First-principles data

An O atom (bonded to 1 In and 2 Ga; 3.45 Å from the defect) at an O vacancy holding one H (charge +1; as H on metal; the missing O was bonded to 1 In and 2 Ga; nearest metals Ga at 1.7 Å, In at 2.1 Å, Ga at 2.3 Å, Ga at 3.2 Å and Ga at 3.4 Å) in amorphous In-Ga oxide (In:Ga = 1:5) was studied in r2SCAN (remark: such values missed their lab check; a learned potential made the glass), where its quadrupole coupling C_Q of ¹⁷O equals 5.81 MHz and its field-gradient asymmetry η equals 0.38.
An O atom (bonded to 1 Ga and 3 Zn; 3.21 Å from the defect) at an O vacancy holding one H (charge +1; as H on metal; the missing O was bonded to 1 Ga and 2 Zn; nearest metals Ga at 1.7 Å, Zn at 1.9 Å, Zn at 3.3 Å, Zn at 3.3 Å and Ga at 3.3 Å) in amorphous Ga-Zn oxide (Ga:Zn = 1:2) was studied in HSE06 on r²SCAN geometries (remark: such values missed their lab check; a learned potential made the glass; the sign means little, as η is near 1), where its quadrupole coupling C_Q of ¹⁷O equals 2.80 MHz.
Within HSE06 on r²SCAN geometries, an O atom (bonded to 4 In; 3.22 Å from the defect) at interstitial H (charge -1; as a hydroxyl; nearest metals Zn at 2.5 Å, In at 2.5 Å, Zn at 2.5 Å, In at 2.9 Å and Zn at 3.1 Å) in a-In-Zn-O (cation ratio In:Zn = 2:1) (remark: such values missed their lab check; a learned potential made the glass; it may ionize in a larger cell; metals trap two of the electrons, and in HSE06 such forms are almost never as stable as charge +1) is found to have a quadrupole coupling C_Q of ¹⁷O of -2.68 MHz.
Within r2SCAN, an O atom (bonded to 2 In and 2 Zn at 1.98 to 2.17 Å) in a-In-Zn-O (cation ratio In:Zn = 1:1) (pristine, quenched model 6) (remark: such values missed their lab check; a learned potential made the glass; the sign means little, as η is near 1) is found to have a quadrupole coupling C_Q of ¹⁷O of 3.00 MHz and a field-gradient asymmetry η of 0.99.
Within LAK on r²SCAN geometries, an O atom (bonded to 2 In and 1 Ga; 3.30 Å from the defect) at interstitial H (charge +1; as a hydroxyl; nearest metals Ga at 2.4 Å, In at 2.6 Å, Ga at 2.8 Å, Ga at 2.9 Å and In at 3.0 Å) in amorphous In-Ga oxide (In:Ga = 2:1) (remark: such values missed their lab check; a learned potential made the glass) is found to have a quadrupole coupling C_Q of ¹⁷O of 3.82 MHz.
Within r2SCAN, an O atom (bonded to 3 Ga; 2.59 Å from the defect) at interstitial H (charge -1; as H on metal; nearest metals Ga at 1.6 Å, Ga at 2.6 Å, Ga at 2.7 Å, Ga at 2.8 Å and Zn at 2.9 Å) in a-Ga-Zn-O (cation ratio Ga:Zn = 5:1) (remark: such values missed their lab check; a learned potential made the glass; usually not the lowest form at this charge) is found to have a quadrupole coupling C_Q of ¹⁷O of 4.08 MHz and a field-gradient asymmetry η of 0.46.
An O atom (bonded to 2 In and 2 Zn; 2.91 Å from the defect) at an O vacancy holding two H (charge +2; as one H on metal and a hydroxyl; the missing O was bonded to 2 In, 1 Ga and 1 Zn; nearest metals In at 2.2 Å, Zn at 2.2 Å, In at 2.3 Å, Ga at 2.3 Å and In at 3.4 Å) in amorphous 5:1:3 indium-gallium-zinc oxide was studied in HSE06 on r²SCAN geometries (remark: such values missed their lab check; a learned potential made the glass), where its quadrupole coupling C_Q of ¹⁷O equals -2.42 MHz.
An O atom (bonded to 3 Ga at 1.83 to 2.10 Å) in Ga2O3 in the amorphous phase (pristine, quenched model 5) was studied in r2SCAN (remark: such values missed their lab check; a learned potential made the glass), where its quadrupole coupling C_Q of ¹⁷O equals 2.68 MHz and its field-gradient asymmetry η equals 0.23.
Within HSE06 on r²SCAN geometries, an O atom (bonded to 3 In and 1 Zn; 3.25 Å from the defect) at an O vacancy holding one H (charge +1; as H on metal; the missing O was bonded to 3 In and 1 Zn; nearest metals In at 2.2 Å, In at 2.3 Å, Zn at 2.7 Å, In at 2.7 Å and Zn at 3.6 Å) in amorphous In-Ga-Zn oxide (In:Ga:Zn = 10:1:1) (remark: such values missed their lab check; a learned potential made the glass) is found to have a quadrupole coupling C_Q of ¹⁷O of 3.23 MHz.
Within LAK on r²SCAN geometries, an O atom (bonded to 3 In and 1 Zn; 2.78 Å from the defect) at an O vacancy (charge 0; the missing O was bonded to 2 In and 2 Zn; nearest metals In at 1.3 Å, Zn at 2.1 Å, In at 2.4 Å, Zn at 3.1 Å and Zn at 3.1 Å) in amorphous 2:1:3 indium-gallium-zinc oxide (remark: such values missed their lab check; a learned potential made the glass) is found to have a quadrupole coupling C_Q of ¹⁷O of 2.35 MHz.
Within r2SCAN, an O atom (bonded to 4 Zn; 3.87 Å from the defect) at interstitial H (charge -1; as H on metal; nearest metals Zn at 1.6 Å, Zn at 1.7 Å, In at 3.1 Å, In at 3.4 Å and Zn at 3.4 Å) in amorphous In-Ga-Zn oxide (In:Ga:Zn = 5:1:6) (remark: such values missed their lab check; a learned potential made the glass; usually not the lowest form at this charge; includes a lasting rearrangement of the glass) is found to have a quadrupole coupling C_Q of ¹⁷O of 1.51 MHz and a field-gradient asymmetry η of 0.25.
An O atom (bonded to 1 Ga and 2 Zn; 3.92 Å from the defect) at interstitial H (charge +1; as a hydroxyl; nearest metals Ga at 2.4 Å, Zn at 2.5 Å, Zn at 2.6 Å, Ga at 2.8 Å and Ga at 3.1 Å) in a-Ga-Zn-O (cation ratio Ga:Zn = 2:1) was studied in r2SCAN (remark: such values missed their lab check; a learned potential made the glass), where its quadrupole coupling C_Q of ¹⁷O equals 5.58 MHz and its field-gradient asymmetry η equals 0.51.
An O atom (bonded to 1 In and 2 Ga; 3.66 Å from the defect) at interstitial H (charge +1; as a hydroxyl; nearest metals Ga at 2.3 Å, In at 2.6 Å, In at 2.6 Å, Ga at 2.7 Å and Ga at 2.7 Å) in a-In-Ga-O (cation ratio In:Ga = 1:2) was studied in r2SCAN (remark: such values missed their lab check; a learned potential made the glass), where its quadrupole coupling C_Q of ¹⁷O equals 4.89 MHz and its field-gradient asymmetry η equals 0.68.
An O atom (bonded to 1 In, 1 Ga and 2 Zn at 1.95 to 2.13 Å) in amorphous 1:3:2 indium-gallium-zinc oxide (pristine, quenched model 8) was studied in r2SCAN (remark: such values missed their lab check; a learned potential made the glass), where its quadrupole coupling C_Q of ¹⁷O equals 2.61 MHz and its field-gradient asymmetry η equals 0.86.
Within LAK on r²SCAN geometries, an O atom (bonded to 1 In and 3 Zn; to 4 Zn without the defect; 3.24 Å from the defect) at interstitial H (charge -1; as a hydroxyl; nearest metals Zn at 2.4 Å, Zn at 2.4 Å, In at 2.6 Å, In at 2.7 Å and Zn at 2.7 Å) in a-In-Zn-O (cation ratio In:Zn = 1:2) (remark: such values missed their lab check; a learned potential made the glass; it may ionize in a larger cell; metals trap two of the electrons, and in HSE06 such forms are almost never as stable as charge +1; includes a lasting rearrangement of the glass) is found to have a quadrupole coupling C_Q of ¹⁷O of -2.91 MHz.
An O atom (bonded to 1 Ga and 3 Zn; 3.32 Å from the defect) at an O vacancy (charge 0; the missing O was bonded to 1 Ga and 2 Zn; nearest metals Zn at 1.4 Å, Ga at 1.7 Å, Zn at 1.9 Å, Ga at 3.1 Å and Ga at 3.4 Å) in a-Ga-Zn-O (cation ratio Ga:Zn = 1:1) was studied in LAK on r²SCAN geometries (remark: such values missed their lab check; a learned potential made the glass; the sign means little, as η is near 1), where its quadrupole coupling C_Q of ¹⁷O equals -2.15 MHz.